Simulation summary

A neutral Na-on-Y antisite in NaYS2 (R-3m) (28-atom cell) was studied in RPBE (remark: doubtful: the moment doesn't fit the electron count, so bands are partly filled on this k-mesh), where its net μ_spin per cell equals 0.778 μ_B and its max. atomic spin moment m_s equals 0.070 μ_B.
Within GGA-PBEsol, ZrSiC2 (R3m) is found to have a hole conductivity effective mass (directional harmonic mean) of 0.773 mₑ.
A Ga dopant on a Sn site in a sheet of SnAsSe3 (sublattice concentration 1/6) was studied in GGA-PBE, where its electron work function equals 4.92 eV.
A sheet of SiAs was studied in DFT-LDA, where its formation energy from the elements equals -0.01 eV per atom.